First-principles data

compound	symmetry	case	theory	remark	surface energy σ [J/m²]
(13-1)-oriented O7Sc2Ti2 surface	C2/m, No. 12	-	r2SCAN meta-GGA	-	1.2
(110)-oriented cubic sodium sulfide surface	-	-	r²SCAN+rVV10	-	0.5
(001)-oriented scheelite-type potassium periodate surface	-	-	r2SCAN meta-GGA	-	0.2
(21-31)-oriented O6RhSc3 surface	R-3, No. 148	-	r2SCAN meta-GGA	may be polar	1.6
(100)-oriented Ga6MnNd2 surface	Fm-3m, No. 225	-	r2SCAN meta-GGA	-	1.3
Ni3(O2)4	R-3	(10-11) surface	r2SCAN meta-GGA	-	0.8
(0001)-oriented AlC2Ta3 MAX phase surface	-	-	r2SCAN meta-GGA	-	2.6
(101)-oriented Ca2NbO4 surface	Pbam, No. 55	-	r2SCAN meta-GGA	-	1.0
ZnAlSbTe	P3m1	(11-21) surface	r²SCAN+rVV10	may be polar	0.7
AuGa	Pnma	(100) surface	DFT-LDA	-	1.1
(010)-oriented CuOTi3 surface	Cmcm, No. 63	-	r2SCAN meta-GGA	-	2.0
(10-14)-oriented Cl3RbSr surface	R-3, No. 148	-	r2SCAN meta-GGA	-	0.2
MnAl5	P-62m	(11-21) surface	r2SCAN meta-GGA	-	1.1
(001)-oriented AlCuHg2S4 surface	I-42m, No. 121	-	r2SCAN meta-GGA	-	0.3
TaFeGe	Pnma	(112) surface, no spin	GGA-PBEsol	-	2.2
(11-21)-oriented AlFe3Sc2 surface	P63/mmc, No. 194	-	r2SCAN meta-GGA	-	2.0
Co2TaAl	Fm-3m	(111) surface	r2SCAN meta-GGA	-	3.1
(210)-oriented ferroelectric cesium dihydrogen arsenate surface	-	-	r²SCAN+rVV10	-	0.4
(100)-oriented MnNiSi2 surface	P21, No. 4	-	r2SCAN meta-GGA	-	1.7
(10-2)-oriented silver(II) hexafluoroantimonate surface	P-1, No. 2	-	r²SCAN+rVV10	-	0.2
(100)-oriented O10Sr4Zr3 surface	I4/mmm, No. 139	-	r2SCAN meta-GGA	-	1.1
(21-30)-oriented cesium magnesium bromide surface	P63/mmc, No. 194	-	r²SCAN+rVV10	-	0.2
CdAl4Sb4S	I-4	(120) surface	r²SCAN+rVV10	-	0.7
InAlN2	Pna21	(320) surface	r2SCAN meta-GGA	-	1.9
Ni2AlO4	Fd-3m	(100) surface	r2SCAN meta-GGA	-	1.2
(100)-oriented As4Sr3 surface	Fdd2, No. 43	-	r2SCAN meta-GGA	perhaps lowered by a distortion	0.6
(113)-oriented BaCo5P3 surface	Cmcm, No. 63	-	r2SCAN meta-GGA	-	1.3
(0001)-oriented barium antimonate surface	P-31m, No. 162	-	r2SCAN meta-GGA	may be polar	2.1
(110)-oriented As2Rb4S5 surface	Cm, No. 8	-	r2SCAN meta-GGA	-	0.2
(110)-oriented Bi13O20 surface	I23, No. 197	-	r2SCAN meta-GGA	-	0.5
(101)-oriented Ir3Si surface	I4/mcm, No. 140	-	r2SCAN meta-GGA	-	2.5
(10-12)-oriented Ba2BrH3 surface	P-3m1, No. 164	-	r2SCAN meta-GGA	-	0.4